DFT results

DFT (PBEsol) run on La₂AgO₃H in Immm finished: E_f = -2.04 eV per atom
MACE-MPA-0 (machine-learned potential) run on MnRhPd6 in Fmmm finished: E_f = -0.09 eV per atom